Within r²SCAN+U+rVV10 shifted to the HSE06 gap, RbGeVI6 [P312] is found to have a n_∞ of 2.29, an electronic part of the relative permittivity (ε_el) of 5.24, a n at 589 nm of 2.34, a zero-frequency electronic birefringence Δn(0) of 0.297, an optical birefringence at 589 nm of 0.120 and a direct optical absorption onset E_onset at 1 μm⁻¹ of 1.37 eV. FeMgLa2C [P4/mmm] was studied in r²SCAN + spin-orbit coupling, where its MCA constant equals -0.71 MJ/m³ and its anisotropy energy E_ani equals -0.51 meV per magnetic atom. Within r²SCAN, VPa2F11 [C2/c] is found to have a n(Pa 6d) per atom summed over filled states of 1.1, an occupied Pa 6d band center relative to the Fermi level of -7.31 eV, a n(Pa 5f) per atom summed over filled states of 1.5, an occupied Pa 5f band center relative to the Fermi level of -3.62 eV, a n(V 3d) per atom summed over filled states of 3.2 and an occupied V 3d band center relative to the Fermi level of -1.42 eV. CsK2MgBr5 [Immm] was studied in r²SCAN+rVV10, where its formation energy from the elements equals -1.91 eV/atom. Within r²SCAN, Cu4Ni2La [I4/mmm] is found to have a n(Cu 3d) per atom summed over filled states of 9.7 and an occupied Cu 3d band center relative to the Fermi level of -3.23 eV. BiBa2Te4 [C2/m] was studied in r²SCAN+rVV10, where its electric field gradient V_zz at Ba equals -4.28 ×10²¹ V/m², its barium electric field gradient (EFG) asymmetry parameter equals 0.09, its modulus of the barium nuclear quadrupole coupling e²Qq/h equals 24.4 MHz, its position of the highest-frequency peak in the barium NQR spectrum equals 12.2 MHz, its electric field gradient V_zz at Bi equals -15.7 ×10²¹ V/m² and its bismuth electric field gradient (EFG) asymmetry parameter equals 0.35. Within r²SCAN+rVV10, AuLa2Se [Cmcm] is found to have an ε″ (interband, 0.5 eV) of 46, an ε″ (interband, 0.75 eV) of 39, an ε″ (interband, 1 eV) of 25, an ε″ (interband, 1.25 eV) of 17, an ε″ (interband, 1.5 eV) of 15 and an ε″ (interband, 2 eV) of 5.8. FeMo2 [I4/mcm] was studied in r²SCAN, where its reflectivity at 450 nm equals 59 %, its reflectivity at 550 nm equals 59 %, its reflectivity at 633 nm equals 61 % and its reflectivity at 650 nm equals 62 %. KGeClF2 [P21/m] was studied in r²SCAN, where its formation energy from the elements equals -2.25 eV/atom. FeAs4F18 [P21/c] was studied in r²SCAN+U+rVV10, where its in-plane electron effective mass equals 4.7 m₀, its electron density-of-states effective mass equals 2.6 m₀, its N_c at room temperature equals 1.1e+20 cm⁻³, its ΔE to next CB (same spin) equals 0.00 eV, its exchange splitting between the conduction band minima of the two spin channels equals 0.18 eV and its density of states effective mass of holes equals 22 m₀. Within r²SCAN+rVV10, GaNiTe2 [I-42d] is found to have a magnetic polarization J of 0.056 T and a degree of spin polarisation at the Fermi energy of -26 %. Within r²SCAN, ZnSrKF6 [Imma] is found to have a minimum Zn–F interatomic distance of 1.87 Å, a minimum Sr–F interatomic distance of 2.37 Å and a minimum K–F interatomic distance of 2.61 Å. La3IO8 [Cmcm] was studied in r²SCAN, where its hole mass along the b-axis equals 1.6 m₀, its m_h* along a equals 2.6 m₀ and its hole eff. mass (c direction) equals 5.9 m₀. CeIBr [P63/mmc] was studied in r²SCAN+rVV10, where its average QTAIM atomic volume of Ce equals 25.4 Å³, its average QTAIM atomic volume of I equals 45.2 Å³ and its average QTAIM atomic volume of Br equals 37.2 Å³. AuPdVTa [P4mm] was studied in r²SCAN, where its Ta 5d PDOS at E_F (states/eV/Ta atom) equals 0.33, its V 3d PDOS at E_F (states/eV/V atom) equals 0.76, its Pd 4d PDOS at E_F (states/eV/Pd atom) equals 0.097 and its Au 5d PDOS at E_F (states/eV/Au atom) equals 0.085. Within HSE, RhAcF7 [P21] is found to have a calculated min. direct gap of 2.34 eV. SnNiLaLi [F-43m] was studied in r²SCAN + spin-orbit coupling, where its valence-band spin splitting Δ_v equals 20 meV and its conduction-band spin splitting Δ_c equals 0.00 meV. Within r²SCAN, InZn3K4F12 [Im-3m] is found to have a minimum Zn–F interatomic distance of 1.98 Å, a minimum In–F interatomic distance of 2.19 Å and a minimum K–F interatomic distance of 2.94 Å. Lu5Ge3O [P63/mcm] was studied in r²SCAN, where its ε″ (interband, 3 eV) equals 14 and its ε″ (interband, 5 eV) equals 9.5. PdRuSc2C [P4/mmm] was studied in r²SCAN, where its volume-normalized absorption cross section of a small nanosphere in water (400–700 nm) equals 21 μm²/μm³ and its volume-normalized absorption cross section of a small nanosphere in water (700–1350 nm) equals 7.7 μm²/μm³. Within r²SCAN, the 193Ir Mössbauer spectrum of Pd3IrGe4 [Pm] is found to have an Ir Mössbauer shift δ (w.r.t. Ir metal) of -0.51 mm/s. C9H13EuN4O9 [P-1] was studied in r²SCAN+rVV10, where its plasma frequency equals 0.30 eV, its root-mean-square Fermi velocity equals 0.46 ×10⁵ m/s, its ρ·λ equals 369 ×10⁻¹⁶ Ω m², its lowest Drude plasma frequency equals 0.06 eV, its largest intraband plasma frequency equals 0.52 eV and its ρ × λ (best axis) equals 149 ×10⁻¹⁶ Ω m². In4AuIrY2 [Amm2] was studied in r²SCAN, where its DOS at the Fermi level equals 0.35 per eV per atom. Within r²SCAN+rVV10, K2Pa2Te5 [Cmce] is found to have a magnetic polarization J of 0.076 T.